Compound; Space group; System; Functional; Result
MgBi2O6; P42/mnm; (001) surface, 4.9 Å film; HSE06; "mean distance to the nearest neighbour 1.965 Å; distance between the film's outermost nuclei 3.755 Å; shortest distance between two atoms 1.936 Å"
Fe5Co3; I4/mmm, tetragonal; (100) surface, 5.9 Å film; r2SCAN; "mean distance to the nearest neighbour 2.422 Å; distance between the film's outermost nuclei 4.243 Å; shortest distance between two atoms 2.392 Å"
CaLa4Zn5; P4/mmm, tetragonal; (101) surface, 10.8 Å film; r2SCAN; "mean distance to the nearest neighbour 3.082 Å; distance between the film's outermost nuclei 9.953 Å; shortest distance between two atoms 2.772 Å"
Ru5Rh; Cm; (010) surface, 4.0 Å film; r2SCAN; "mean distance to the nearest neighbour 2.452 Å; distance between the film's outermost nuclei 2.599 Å; shortest distance between two atoms 2.415 Å"
lanthanum cobaltate; Pnma, orthorhombic; (100) surface, 8.0 Å film; r2SCAN; "mean distance to the nearest neighbour 1.980 Å; distance between the film's outermost nuclei 7.521 Å; shortest distance between two atoms 1.833 Å"
BaPdO3; P63mc; (11-20) surface, 5.7 Å film; HSE06; "mean distance to the nearest neighbour 2.110 Å; distance between the film's outermost nuclei 4.901 Å; shortest distance between two atoms 1.956 Å"
silver tetrabromomercurate(II); I-42m, tetragonal; (101) surface, 10.7 Å film; r2SCAN; "mean distance to the nearest neighbour 2.619 Å; distance between the film's outermost nuclei 9.628 Å; shortest distance between two atoms 2.579 Å"
strontium metatantalate; -; (010)-cut slab, about 8 Å thick (on the ordered crystal's own axes), with Sb for the outermost Ta; PBEsol; "mean distance to the nearest neighbour 1.954 Å; height between the outermost atoms 6.344 Å; distance from a replaced site to the nearest atom of the rest of the film 1.846 Å"
ScNi; -; (110)-cut slab, about 9 Å thick, with Pt for the outermost Ni; PBEsol; "mean distance to the nearest neighbour 2.685 Å; height between the outermost atoms 6.982 Å; distance from a replaced site to the nearest atom of the rest of the film 2.651 Å"
Sc3RhGa3Si2; P-62m, hexagonal; (10-10) surface, 5.7 Å film; r2SCAN; "mean distance to the nearest neighbour 2.579 Å; distance between the film's outermost nuclei 4.442 Å; shortest distance between two atoms 2.509 Å"
indium orthoniobate; P2/c, monoclinic; (010) surface, 5.8 Å film; HSE06; "mean distance to the nearest neighbour 1.911 Å; distance between the film's outermost nuclei 4.457 Å; shortest distance between two atoms 1.844 Å"
MnFeAs; P-62m; (10-10) surface, 16.1 Å film; r2SCAN; "mean distance to the nearest neighbour 2.421 Å; distance between the film's outermost nuclei 15.19 Å; shortest distance between two atoms 2.328 Å"
Zr2Ti2CN3; R3m, rhombohedral; (11-20) surface, 7.8 Å film; PBEsol; "mean distance to the nearest neighbour 2.074 Å; distance between the film's outermost nuclei 6.299 Å; shortest distance between two atoms 1.957 Å"
IrRh4; R-3m, rhombohedral; (10-11) surface, 4.6 Å film; r2SCAN; "mean distance to the nearest neighbour 2.534 Å; distance between the film's outermost nuclei 4.183 Å; shortest distance between two atoms 2.485 Å"
TiWCr2N2; P4mm, tetragonal; (110) surface, 4.1 Å film; r2SCAN; "mean distance to the nearest neighbour 2.018 Å; distance between the film's outermost nuclei 2.345 Å; shortest distance between two atoms 1.977 Å"
ScHfZnIn; P4mm, tetragonal; (110) surface, 4.5 Å film; r2SCAN; "mean distance to the nearest neighbour 2.820 Å; distance between the film's outermost nuclei 2.501 Å; shortest distance between two atoms 2.702 Å"